Calculated properties

Crystal; Symmetry; System; Method; Remark; Result
ordered Hf0.5Zr0.5O2; Pc; W(Hf)-Sr(Hf) pair, polar orthorhombic phase, Hf and Zr in alternate (001) planes, charge -2, spin 1, about C1 symmetry, nucleus: Hf with 7 O at 2.04 to 2.24 Å, 3.47 Å from the atom with the most spin; PBEsol on HSE06 geometries; -; net spin on the atom (in its Voronoi cell) 0.007 electrons
monoclinic HfO2; P21/c; Ca on Hf's site next to Ti on Hf's site, charge -1, spin 1/2, about C1 symmetry, nucleus: Ti with 6 O at 1.84 to 2.16 Å, part of the defect, 2.78 Å from the atom with the most spin; r2SCAN on HSE06 geometries; this charge is never the stable one; net spin on the atom (in its Voronoi cell) -0.022 electrons
4H-SiC; P63mc; Cl on C's site next to Ti on Si's site, 4H polytype, charge +1, spin 1, on the quasi-cubic site of C and the quasi-cubic site of Si, about Cs symmetry, nucleus: Si with 4 C at 1.88 to 1.90 Å, 5.68 Å from the atom with the most spin; HSE; the ground state is unsure; "net spin on the atom (in its Voronoi cell) 0.019 electrons; net s spin on the atom (in its PAW sphere) 0.009 electrons; net p spin on the atom (in its PAW sphere) 0.007 electrons"
cubic diamond (carbon); -; Si(C)-Mg(C) pair, charge +1, spin 1/2, about Cs symmetry, nucleus: C with 4 C at 1.52 to 1.55 Å, 2.34 Å from the atom with the most spin, mean of 2 alike; r2SCAN on HSE06 geometries; probably depends on the cell's size; net spin on the atom (in its Voronoi cell) 0.028 electrons
m-zirconium oxide; -; Pt(Zr) center, charge +1, spin 1/2, about C1 symmetry, nucleus: Zr with 7 O at 2.03 to 2.38 Å, 2.38 Å from the atom with the most spin; HSE; -; "net spin on the atom (in its Voronoi cell) -0.006 electrons; net s spin on the atom (in its PAW sphere) -0.001 electrons; net d spin on the atom (in its PAW sphere) -0.004 electrons"
diamond cubic Si; Fd-3m; interstitial Re, charge 0, spin 1/2, about D2 symmetry, nucleus: Si with 4 Si at 2.35 to 2.39 Å and 1 Re at 2.72 Å, 2.72 Å from the atom with the most spin, mean of 2 alike, the lower in axial coupling's size of 2 such; PBEsol on HSE06 geometries; not a gapped ground state in this method; net spin on the atom (in its Voronoi cell) 0.010 electrons
GaAs (gallium(III) arsenide); -; H(i)-Se(As) pair, charge +1, spin 1/2, about C3v symmetry, nucleus: Ga with 4 As at 2.44 to 2.45 Å, 5.86 Å from the atom with the most spin, mean of 3 alike; PBEsol on HSE06 geometries; this charge is never the stable one; net spin on the atom (in its Voronoi cell) 0.008 electrons
beta-Si3N4; P63/m; interstitial Rh, charge +2, spin 1/2, about Ci symmetry, nucleus: Rh with 6 N at 2.29 to 2.49 Å, part of the defect and with the most spin; DD-PBE0 on HSE06 geometries; -; net spin on the atom (in its Voronoi cell) 0.783 electrons
α-quartz silicon dioxide; P3221; Ir(i) center, charge +2, spin 1/2, about C1 symmetry, nucleus: O with 2 Si at 1.63 to 1.66 Å and 1 Ir at 2.47 Å, 2.47 Å from the atom with the most spin; r2SCAN on HSE06 geometries; -; net spin on the atom (in its Voronoi cell) 0.079 electrons